With r2SCAN+rVV10//rev-vdW-DF2, we obtain for the reaction Ir(CH2CHCHCH2)(Cp)* + O* → Ir(CH2CHCHCH2)* + cyclo[CH(O)CHCHCHCH]* on Ir(100) (remark: this method puts whole depositions too far uphill) a reaction energy (each species adsorbed separately) of -3.96 eV.

With HSE06, we obtain for Sb_La in hexagonal La2O3 in P-3m1, #164 (total magnetic moment 0 μB for q = +2 and 1 μB for q = +1, metastable configuration at q = +2) (remark: one charge is never the lowest (negative U); such energies were too low in their lab check) a vertical emission energy if radiative (electron capture at charge +2) of 1.57 eV and a vertical photoionization energy (electron release from charge +1) of 4.68 eV.

With r2SCAN+rVV10 + spin-orbit coupling, we obtain for paired Nb_W and C_Se substitutionals at adjacent sites in free-standing monolayer 2H-WSe2 (remark: such values missed their lab check) a transition level above valence band (-1/-2) of 1.79 eV, a transition level below conduction band (-1/-2) of -0.38 eV and a transition level relative to the vacuum level (-1/-2) of -3.30 eV.

With r2SCAN+rVV10, we obtain for one NO molecule in amorphous SiBCN with 8 at.% H (Si28B24N54C8H10 model) (energetically preferred site in one glass model, centered 2.7 Å from the nearest atom of the unperturbed network, closest approach O–H at 2.48 Å) (remark: not checked against measurements; the glass is a bond-switching model; the search can miss sites where the gas takes an electron or reacts; for the intact gas, which may also react with the glass) a solution energy (from the free gas, negative if bound) of -0.48 eV and a zero-point correction to the solution energy of 0.03 eV.

Calculations on the Sb recoil in GaSb in F-43m, #216 (PKA coordinated by 4 Ga, 144-atom supercell, 0 K, recoil direction [0.17 -1 0.01], 48° from the direction to a bonded neighbor, impact parameter 1.8 Å with the Ga atom 4.8 Å ahead, single trajectory, PKA energy 15.7 eV) with r2SCAN molecular dynamics yield a kinetic energy of the struck atom (at 862.52 fs) of 1.17 eV and a kinetic energy of the struck atom (at 1289.81 fs) of 0.12 eV.

Calculations on W_Ga in hexagonal GaN (charge +1, spin 1, about C3v symmetry, nucleus: N with 4 Ga at 1.94 to 1.95 Å, 4.99 Å from the atom with the most spin, mean of 3 alike) with HSE06 yield a net p spin on the atom (in its PAW sphere) of 0.002 electrons.

With DD-RSH-CAM, we obtain for P_Mg in ordered Mg0.75Cd0.25Te in P-43m, #215 (ordered phase of the alloy) a distance from the P atom to its nearest neighbour, Te (charge +3) of 2.50 Å, a displacement of the P atom from the lattice site (charge +3) of 0.03 Å, a distance from the P atom to its nearest neighbour, Te (charge +2) of 2.60 Å, a displacement of the P atom from the lattice site (charge +2) of 0.02 Å, a distance from the P atom to its nearest neighbour, Te (charge +1) of 2.69 Å and a displacement of the P atom from the lattice site (charge +1) of 0.01 Å.

Calculations on S_Si-Se_Si in diamond cubic Si (C3v-symmetric defect, net charge +1) with RPBE at r2SCAN's lattice yield a mean distance from S to 3 Si neighbours (for the defect's S, 64-site cell, one k-point) of 2.294 Å.

Calculations on the reaction H2O* → OH* + H* on Ru(0001) precovered with 2.9 PF3 per nm² (1.02 nm² cell) with harmonic transition-state theory on r2SCAN+rVV10//rev-vdW-DF2 (remark: the same calculation in rev-vdW-DF2 missed its lab check on clean surfaces' barriers; any barrier to entering the layer is left out) yield a log10 of the reaction probability per collision from the gas (300 °C, if the layer doesn't block it) of -2.5.

With r²SCAN, we obtain for a Zn atom (neighbours O at 1.92, 1.94 and 1.95 Å; H at 1.71 Å; nearest metal Zn at 2.92 Å; 1.71 Å from the defect) at interstitial H (charge -1; as H on metal; nearest metals Zn at 1.7 Å, Zn at 1.7 Å, Zn at 1.7 Å, Zn at 3.3 Å and Zn at 3.4 Å) in amorphous indium-zinc oxide (1:5 In:Zn) (remark: such values missed their lab check; a learned potential made the glass; usually not the lowest form at this charge; the sign means little, as η is near 1) a quadrupole coupling C_Q of ⁶⁷Zn of 21.1 MHz and a field-gradient asymmetry η of 0.90.

Calculations on Na_Ti in rhombohedral BaTiO3 in R3m, #160 with r²SCAN yield a Bader charge of the Na atom (defect charge 0) of 0.85 e, a Bader charge of the Na atom (defect charge -1) of 0.86 e and a Bader charge of the Na atom (defect charge -3) of 0.85 e.

Calculations on indium cluster (n = 5) on a bare GaAs(110) substrate (adsorption only, no surface reaction) with rev-vdW-DF2 (remark: the same calculation in r2SCAN+rVV10 missed its lab check; a larger cell may hold a lower, longer shape; the flat form isn't level) yield an energy of the heaped or upright form less the flat-lying form of -0.12 eV.

With r2SCAN+rVV10 on rev-vdW-DF2 geometries, we obtain for an ordered monolayer of the carboxylic acid C7HF5O2 (R-COOH → RCOO* + H*, R = pentafluorophenyl, H* on a surface anion) on clean monoclinic HfO2(-111) (remark: not checked against measurements; a small difference, which magnifies errors) a reaction energy per added molecule (on going from 2.29 to 3.44 per nm², negative if favourable) of -3.0 eV.

Calculations on an O atom (bonded to 1 In and 2 Ga; 3.84 Å from the defect) (the lower in coupling of 2 such) at an O vacancy (charge +2; the missing O was bonded to 1 In and 2 Ga; nearest metals Ga at 2.0 Å, Ga at 2.1 Å, In at 2.2 Å, Ga at 3.3 Å and Ga at 3.5 Å) in amorphous indium-gallium oxide (1:2 In:Ga) with HSE06 on r2SCAN geometries (remark: such values missed their lab check; a learned potential made the glass; the sign means little, as η is near 1) yield a quadrupole coupling C_Q of ¹⁷O of 2.71 MHz.

With HSE06-D3(BJ)//r2SCAN+rVV10, we obtain for the etch step (*Ge)2(*GeH)Si(OH) + HBr(g) → (*Ge)(*GeH)SiBr(OH) + *GeH (HBr breaking the Si-Ge back bond) on Si0.5Ge0.5(100), with OH on each dimer's Si and H on its Ge, on alternate sides of the row (at the Si that starts bonded to O at 1.66, Ge at 2.39, Ge at 2.39 and Ge at 2.46 Å, whose 2.39 Å bond breaks, 1.22 nm² cell) (remark: its k-points omit Γ, so the gap may be too wide; one random arrangement of the alloy) a calculated gap of the thin slab with its surface states (before the step) of 1.89 eV, a highest occupied level of the slab (before the step, relative to vacuum) of -4.99 eV, a lowest unoccupied level of the slab (before the step, relative to vacuum) of -3.10 eV and a calculated gap of the thin slab with its surface states (with the products adsorbed) of 2.03 eV.

With LAK on r2SCAN geometries, we obtain for the 3C polytype of SiC (F-43m) with titanium substituting for 6.25% of the carbon at a dopant density of 3.0×10²¹ cm⁻³ (ordered neutral dopants, r2SCAN lattice parameters of the pristine host, site symmetry 3m, spin-orbit coupling neglected) (remark: not checked against measurements; the valence band edge is ill-defined) a calculated mean energy of the second-lowest impurity band in the gap (above the valence band edge) of 1.83 eV, a calculated bottom of the second-lowest impurity band in the gap (above the valence band edge) of 1.22 eV, a calculated top of the second-lowest impurity band in the gap (above the valence band edge) of 2.11 eV, a filling of the second-lowest impurity band in the gap of 100 %, a share on Ti of the second-lowest impurity band in the gap of 46 % and a share on Ti's neighbors of the second-lowest impurity band in the gap of 24 %.

With HSE06 on r2SCAN geometries, we obtain for an H atom (of a hydroxyl; nearest O at 0.983 and 1.90 Å; its O has Zn at 1.99 Å (which has 4 O), Ga at 2.04 Å (5 O), Zn at 2.17 Å (4 O)) at an O vacancy holding two H (charge +2; as one H on metal and a hydroxyl; the missing O was bonded to 1 In, 1 Ga and 1 Zn; nearest metals Ga at 2.1 Å, Zn at 2.2 Å, In at 2.7 Å, Ga at 2.8 Å and Zn at 3.1 Å) in amorphous phase of In-Ga-Zn-O with 1:4:1 cation stoichiometry (remark: such values missed their lab check, which had only other elements; a learned potential made the glass) a quadrupole coupling C_Q of ²H of 0.244 MHz and a field-gradient asymmetry η of 0.03.

With PBEsol on HSE06 geometries, we obtain for Rh_Ti in tetragonal SrTiO3 (charge +1, spin 1, about C1 symmetry, nucleus: Rh with 6 O at 1.86 to 1.99 Å, part of the defect and with the most spin) (remark: transition-metal guests' couplings missed their lab check; some of the distortion may be the host's own; the orbital term is left out, and may be large) an isotropic ¹⁰³Rh hyperfine coupling a of 22.5 MHz and an axial ¹⁰³Rh hyperfine coupling b (A∥ = a + 2b) of -9.07 MHz.

Calculations on an O atom (neighbours Zn at 1.96 Å (which has 4 O), Zn at 2.00 Å (4 O), In at 2.14 Å (5 O), In at 2.35 Å (6 O)) in amorphous In-Ga-Zn oxide (In:Ga:Zn = 5:1:6) (defect-free, quenched sample 5) with r2SCAN ΔSCF (remark: not checked against measurements; a learned potential made the glass) yield a core-level O 1s binding-energy shift (relative to its element's mean in the defect-free film) of 0.06 eV.

Calculations on the reaction CCHCHCO* → CCHCHC* + O* on Pt(111) with RPBE//rev-vdW-DF2 yield an activation barrier from the adsorbed reactant of 2.79 eV.

With RPBE//r2SCAN+rVV10, we obtain for the ligand transfer Cl* + Ga(CH3)3 → CH3* + GaCl(CH3)2, which hands CH3 to a top Ni atom (originally bonded to 5 Cl) on NiCl2 (10-14) surface (surface area of 1.44 nm² per cell) (remark: not checked against measurements; its electronic state is in doubt; the product has a lower form) a reaction energy (from the separated reactants to the separated products) of 0.31 eV and a desorption energy of the gaseous product of -0.54 eV.

Calculations on O_P-S_P in zinc-blende InP in F-43m, #216 (charge +1, spin 1/2, about Cs symmetry, nucleus: S with 4 In at 2.63 to 2.72 Å, part of the defect, 2.72 Å from the atom with the most spin) with r2SCAN on HSE06 geometries (remark: this charge is never the stable one; the isotropic part lacks core polarization) yield an isotropic ³³S hyperfine coupling a of 17.8 MHz and an axial ³³S hyperfine coupling b (A∥ = a + 2b) of 1.99 MHz.

With CCSD(T)//ωB97X-D3(BJ), we obtain for the gas-phase dissociative ionization e⁻ + AlF3(py) → AlF2(py)⁺ + F + 2 e⁻ (py: pyridine) (remark: not checked against measurements) a thermochemical threshold energy at 0 K of 12.77 eV.

With RPBE + harmonic transition-state theory on rescaled rev-vdW-DF2 geometries and vibrations, we obtain for B penetration into Nb(110) (boron coverage 1.6 nm⁻², from the most favorable site on the surface to the most favorable one at most 2.15 Å beneath it) (remark: not checked against measurements) a log10 of the rate constant in s⁻¹ (200 °C) of 5.7, a log10 of the rate constant in s⁻¹ (300 °C) of 6.9 and a log10 of the rate constant in s⁻¹ (400 °C) of 7.8.

With HISS, we obtain for Sr on Ga's site in beta-Ga2O3 in C2/m (on the Ga site with 6 O neighbours at a mean 2.00 Å, net spin 1 μB at charge 0 and 0 μB at charge -1) (remark: the same atoms are lower as another defect; the host also self-traps holes; such barriers missed their lab check, and real ones can be far lower) a Marcus capture barrier (hole capture at charge -1) of 0.00 eV.

Calculations on a Ga atom (bonded to 4 O at 1.81 to 1.90 Å) (the higher in coupling of 2 such) in amorphous In-Ga-Zn oxide (In:Ga:Zn = 3:1:1) (defect-free, quenched sample 6) with r2SCAN with semicore states (remark: such values missed their lab check; a learned potential made the glass) yield a quadrupole coupling C_Q of ⁷¹Ga of 18.5 MHz.

Calculations on Ag on Zn's site next to S on O's site in wurtzite ZnO in P63mc (charge 0, spin 1/2, about C3v symmetry, nucleus: Ag with 3 O at 2.19 to 2.21 Å and 1 S at 2.32 Å, part of the defect and with the most spin) with PBEsol on HSE06 geometries yield a net spin on the atom (in its Voronoi cell) of 0.298 electrons.

With r²SCAN, we obtain for O on P's site next to O on P's site in zinc-blende GaP in F-43m (charge +2) a Bader charge of Ga (one atom 1.2 Å from the defect's centre) of 1.23 e, a Bader charge of Ga (mean over 4 atoms 2.7 Å from the defect's centre) of 1.00 e, a Bader charge of P (mean over 2 atoms 3.1 Å from the defect's centre) of -0.80 e, a Bader charge of P (mean over 2 atoms 3.4 Å from the defect's centre) of -0.80 e, a Bader charge of P (mean over 3 atoms 4.2 Å from the defect's centre) of -0.80 e and a Bader charge of Ga (mean over 2 atoms 4.6 Å from the defect's centre) of 0.78 e.

Calculations on a substrate-free ZrO2 film 6 cation layers thick, cut parallel to the (-111) plane of the monoclinic P21/c crystal (In-doped in the top cation layer, 2 In on Zr sites and 1 oxygen vacancy per 44 Å², unpassivated) with one-shot HSE06 on r2SCAN+rVV10 orbitals and geometries (remark: not checked against measurements; the k-mesh can miss a band edge) yield an ionisation energy (face near the dopants) of 7.11 eV, an ionisation energy (far face) of 7.60 eV, an electron affinity (face near the dopants) of 2.96 eV, an electron affinity (far face) of 3.45 eV and a calculated band gap (counting any surface states) of 4.2 eV.

Calculations on Cd adatom on free-standing 1H-WSe2 monolayer with a WSe_3 vacancy cut from the upper face, one W removed with three of its Se neighbours with HSE06+rVV10 on r2SCAN+rVV10 geometries (remark: not checked against measurements; leaving the opening costs more) yield a barrier to pass through the sheet from where it lands (from above) of 0.41 eV and a barrier to pass through the sheet from where it lands (from below) of 0.20 eV.

Calculations on the gas-phase silylation Mo((CH3)3CN)2Cl2 + Si2H6 → Mo((CH3)3CN)2(SiH3)Cl + SiH3Cl with ωB97X-D3(BJ) yield an activation entropy at 298 K and 1 bar (from separated reactants, singlet path) of -198.2 J/(mol K) and a zero-point contribution to the activation enthalpy (from separated reactants, singlet path) of 11.4 kJ/mol.

Calculations on the reaction cyclo[CH2CH2CH2CH2CH2CH2CH2CH]* → cyclo[CH2CH2CH2CH2CH2CH2CHCH]* + H* on Al/Cu-terminated θ-CuAl2(101) with rev-vdW-DF2 yield a C-H distance in the transition state (breaking bond) of 1.73 Å, a magnitude of the transition state's imaginary frequency (rigid slab) of 727 cm-1, a net Bader charge on the adsorbate in the transition state of -0.77 e and a zero-point correction to the forward barrier of -0.18 eV.